Calculated properties

An In atom (bonded to 5 O; 2.99 Å from the defect) at interstitial H (charge -1; as H on metal; nearest metals In at 1.7 Å, In at 3.0 Å, Ga at 3.2 Å, In at 3.3 Å and Zn at 3.6 Å) in InGaZnO4 (amorphous, low density, 4.75 g/cm³) was studied in HSE06 on r2SCAN geometries (remark: such values missed their lab check, which had only other elements; a learned potential made the glass; usually not the lowest form at this charge), where its ¹¹⁵In NMR quadrupolar coupling parameter C_Q equals -316 MHz. Within r2SCAN, an In atom (bonded to 6 O at 2.05 to 2.63 Å) in amorphous indium gallium zinc oxide with an atomic ratio of In:Ga:Zn = 4:1:1 (pristine structure from quench run 2) (remark: such values missed their lab check, which had only other elements; a learned potential made the glass) is found to have a ¹¹⁵In NMR quadrupolar coupling parameter C_Q of 367 MHz and an electric-field-gradient (EFG) asymmetry η of 0.48.